Simulation summary

formula & theory & remark & log10 k$_{HPL}$ at 100 °C (k in cm³/molecule/s) & log10 k$_{HPL}$ at 200 °C (k in cm³/molecule/s) & log10 k$_{HPL}$ at 300 °C (k in cm³/molecule/s) & log10 k$_{HPL}$ at 400 °C (k in cm³/molecule/s) \\
\hline
gas-phase conversion of Ti(OH)$_{3}$Cl to Ti(OH)$_{4}$ via protonolysis by H$_{2}$O with release of HCl & transition-state theory with Eckart tunneling on CCSD(T)//ωB97X-D3(BJ) & the same calculation in ωB97M-V missed its lab check on rates; its basis overbinds saddles with such heavy atoms, so the barrier is probably too low & -17.7 & -16.9 & -16.3 & -15.9 \\